r2SCAN+rVV10 predicts that cation-anion co-doped HfO2 (Sc on 6.25% of metal sites, F on 3.12% of anion sites) in the antipolar orthorhombic Pbca phase (stress-free, one quasi-random Hf30Sc2O62F2 cell) has a CN_eff(F) of 2.9 and a mean bond length of fluorine atoms of 2.204 Å.
r2SCAN+rVV10 predicts that P42/nmc tetragonal HfO2:(Y,F), Y on 3.12% of cation sites, F on 1.56% of anion sites (stress-free, one quasi-random Hf31YO63F cell) has a CN_eff(F) of 3.2 and a mean bond length of fluorine atoms of 2.244 Å.
r2SCAN+rVV10 predicts that monoclinic (P21/c) ZrO2 with La on 3.12% of the cation sites and F on 1.56% of the anion sites (stress-free, one quasi-random Zr31LaO63F cell) has a CN_eff(F) of 2.7 and a mean bond length of fluorine atoms of 2.234 Å.
r2SCAN+rVV10 gives monoclinic (P21/c) ZrO2 with Y on 3.12% of cation sites and F on 1.56% of anion sites (stress-free, one quasi-random Zr31YO63F cell) a CN_eff(F) of 2.9 and a mean bond length of fluorine atoms of 2.203 Å.